Task: estimate the r2SCAN+rVV10 on rev-vdW-DF2 geometries result for an ordered monolayer of the phosphonic acid C4H11O3P (R-PO(OH)2 → RPO3H* + H*, R = butyl, H* on a surface anion) on (001) face of bare monoclinic ZrO2 (remark: not checked against measurements; the surface may rebuild to a lower form; a small difference, which magnifies errors; at one density or more, protons moved, so the layer isn't quite the equation's product; at one density or more, includes a rearrangement of the surface).
Answer: ΔE_rxn per additional molecule for a coverage change from 2.48 to 3.73 nm⁻² (exothermic if negative) -2.9 eV